Computed values

Compound, Space group, Case, Theory, Conduction-band effective mass [m_0]
Al3PAs2, P3m1, +3% shear strain between [11-20] and [0001], GLLB-SC, 0.34